Q: What does DFT-PBEsol give for BaSrBiCl [Cm] (remark: doubtful)?
A: The electron band mass is 0.39 mₑ.

Task: estimate the SG4 result for Zn2Sn2SiGeO10 [C2].
Answer: electron band mass 0.30 mₑ

Task: estimate the DFT-PBEsol result for MgGaAlSe3Te [P1].
Answer: electron band mass 0.20 mₑ

Q: What does HSE06+D3 give for an ultrathin sheet of ScSe$_{2}$ [No. 2] (3-layer-thick film) (remark: doubtful)?
A: The electron band mass is 0.80 mₑ.

Q: What does hybrid DFT (HSE06) give for BiInCs$_{2}$I$_{6}$ [#146] (remark: doubtful)?
A: The electron band mass is 0.19 mₑ.

Task: estimate the DFT (r2SCAN) result for Cu$_{2}$ZrS$_{3}$ [No. 12].
Answer: electron band mass 0.83 mₑ

Task: estimate the r2SCAN+D3(BJ) result for Bi$_{2}$Sb$_{4}$SeTe$_{8}$ [No. 8] (remark: doubtful).
Answer: electron band mass 0.15 mₑ

Task: estimate the r2SCAN+D3(BJ)-ATM result for Cd$_{3}$Zn$_{2}$Te$_{5}$ [No. 119].
Answer: electron band mass 0.10 mₑ

Task: estimate the rev-vdW-DF2 result for BeCd$_{2}$SeTe$_{2}$ [No. 119].
Answer: electron band mass 0.10 mₑ

Task: estimate the MGGAC result for Al$_{5}$As$_{4}$Bi [No. 82] (remark: doubtful).
Answer: electron band mass 0.33 mₑ

Task: estimate the HISS result for a sheet of VTe2H [R3m] (2 layers).
Answer: electron band mass 0.48 mₑ

Task: estimate the r2SCAN+D3(BJ) result for HgPF$_{6}$Br [No. 1].
Answer: electron band mass 0.46 mₑ

Task: estimate the DFT-PBEsol result for HgIn$_{4}$P$_{4}$S [No. 160].
Answer: electron band mass 0.04 mₑ

Q: What does DFT (r2SCAN) give for Cs$_{2}$PbBr$_{4}$ [No. 12] (remark: doubtful)?
A: The electron band mass is 0.69 mₑ.

Task: estimate the DFT (r2SCAN) result for BaIn$_{2}$O$_{4}$ [No. 227].
Answer: electron band mass 0.31 mₑ

Q: What does DFT (r2SCAN) give for La$_{2}$OSe$_{2}$ [No. 36]?
A: The electron band mass is 0.65 mₑ.

Task: estimate the DFT (LDA) result for Cu2ZnBr4 [I-42m].
Answer: electron band mass 0.24 mₑ

Task: estimate the DFT-PBEsol result for Rb4AlIn2GaAs4O2 [P1].
Answer: electron band mass 0.16 mₑ

Task: estimate the TASK result for Ba$_{2}$PbSrO$_{4}$ [No. 65] (remark: doubtful).
Answer: electron band mass 1.11 mₑ

Q: What does HLE16 give for Na$_{5}$LiBi$_{2}$O$_{8}$ [No. 65]?
A: The electron band mass is 0.90 mₑ.

Task: estimate the DFT (LDA) result for YBi2Cu3O6 [C2/m].
Answer: electron band mass 1.70 mₑ

Q: What does BEEF-vdW give for Sc$_{2}$In$_{2}$Al$_{3}$N$_{7}$ [No. 8]?
A: The electron band mass is 0.91 mₑ.

Q: What does DFT-PBEsol give for HgAl$_{2}$Ga$_{2}$Sb$_{4}$Te [No. 6] (remark: doubtful: the gap is so narrow that the bands may be inverted)?
A: The electron band mass is 0.03 mₑ.

Q: What does HISS give for SnTeS4 [Pmn21] (remark: doubtful)?
A: The electron band mass is 0.36 mₑ.